Simulation summary

| Compound | Symmetry | Case | Method | Remark | Result |
|---|---|---|---|---|---|
| free-standing wurtzite (P6_3mc) AlN(10-10) slab with 7 cation layers | - | clean surface | r2SCAN+rVV10 | not checked against measurements; the k-mesh can miss a band edge | χ (bulk CBM, two-surface average) 1.33 eV |
| beta-gallium sesquioxide | C2/m, no. 12 | C_i defect, charge +3, spin 1/2, about Cs symmetry, nucleus: Ga with 4 O at 1.79 to 1.96 Å, 2.68 Å from the atom with the most spin | hybrid DFT (HSE06) | this charge is never the stable one | CQ(⁶⁹Ga) 44.5 MHz; η 0.65; spin-up minus spin-down electron count in the atom's Voronoi cell 0.017 electrons; net s-electron spin within the atom's projector augmented-wave sphere 0.008 electrons; PAW-sphere p spin population of the atom 0.009 electrons; d-orbital spin population in the atom's PAW sphere 0.003 electrons |
| bare Rh(111) slab | - | O atom (bonded to H, and to 3 Rh of the surface) of intact adsorbed OH, surface concentration Γ = 1.01 nm⁻² | PBEsol ΔSCF on r2SCAN+rVV10 geometries | - | Fermi-referenced O 1s XPS binding energy calibrated to a single measured peak 531.46 eV |
| alpha-quartz silicon(IV) oxide | - | As_Si–N_O center, charge -1, spin 1/2, about C1 symmetry, nucleus: N with 1 Si at 1.64 Å and 1 As at 1.70 Å, part of the defect, 1.7 Å from the atom with the most spin | DD-PBE0 on HSE06 geometries | this charge is never the stable one | ¹⁴N Fermi contact hyperfine constant 8.65 MHz; ¹⁴N anisotropic hyperfine constant b (A∥ = a + 2b) 5.94 MHz; ¹⁴N quadrupole coupling constant e²qQ/h 3.14 MHz; spin-up minus spin-down electron count in the atom's Voronoi cell 0.093 electrons |